Calculated properties

Task: estimate the LAK + Boltzmann transport with a constant mean free path result for PtCaGe$_{2}$ (space group Immm) (r2SCAN-relaxed structure, a < b < c) (remark: not checked against measurements).
Answer: relative resistivity change in a transverse magnetic field (orbital effect, averaged over three axes, B times mean free path of 100 T nm) 2.1 %, relative resistivity change in a transverse magnetic field (orbital effect, averaged over three axes, B times mean free path of 1000 T nm) 52 %, longitudinal orbital MR (three-axis average, field × mean free path = 100 T nm) 1.2 % and longitudinal orbital MR (three-axis average, field × mean free path = 1000 T nm) 26 %

Q: What does transition-state theory on optB88-vdW//r²SCAN+rVV10 give for the reaction [CH3S]* + HfCp(NMe2)3 → NMe2* + [CH3S]Hf(C5H5)(NMe2)2 (HfCp(NMe2)3 = (cyclopentadienyl)tris(dimethylamido)hafnium) at a full inhibitor layer of methanethiol (bound by MeSH → CH3S* + ½ H2; 8.1 per nm²) on W (110), bare (A = 1.48 nm², P = 10 Pa) (remark: not checked against measurements; from a constrained structure, not a true saddle; the final products' energy is unknown; with estimated vibrations)?
A: The lg(r$_{net}$ / s⁻¹) per site, competing pathways excluded, T = 150 °C is -62.3, the lg(r$_{net}$ / s⁻¹) per site, competing pathways excluded, T = 250 °C is -51.7 and the lg(r$_{net}$ / s⁻¹) per site, competing pathways excluded, T = 350 °C is -44.5.